| Compound | Symmetry | Functional | Calculated electronic band gap [eV] |
|---|---|---|---|
| IrAsTe | Pca21 | HSE06 | 1.40 |